DFT results

Compound & System & Theory & Remark & Arrhenius activation energy referenced to the adsorbed state at 250 °C [eV] & log₁₀ of the Arrhenius prefactor for the surface reaction starting from the adsorbed state, in s⁻¹, at 250 °C & log10(k/s⁻¹) from the adsorbed state at 250 °C & log10 of the rate constant of the reverse reaction in s⁻¹ at 250 °C & Arrhenius activation energy for product desorption into the gas phase at 250 °C [eV] & log10 of the product desorption prefactor in s⁻¹ (250 °C) \\
\hline
amorphous SiO$_2$ film surface with an areal OH density of 4.1/nm² & reaction [CH3O3S]* + Mo(CO)6 → [CH3O3S]Mo(CO)5* + CO at a full inhibitor layer of methanesulfonic acid (bound by MeSO3H + OH* → CH3SO3* + H2O; 3.4 per nm²), cell footprint 1.45 nm², gas pressure set to 10 Pa & transition-state theory on r2SCAN+rVV10 & not checked against measurements; one patch of a glass that a learned potential made; the slab has a lower form; with estimated vibrations & 1.51 & 12.9 & -1.7 & 7.9 & 0.09 & 13.5 \\